Simulation summary

| Compound | Space group | System | Method | Remark | E$_{form}$ [eV] |
|---|---|---|---|---|---|
| hafnium nitride (Hf$_4$N$_5$) | No. 87 | point defect V$_{\mathrm{Hf}}^{0}$, 36-site supercell, μ_N at the N-rich limit | GAM | doubtful: it includes the strain energy of another functional's geometry | -0.26 |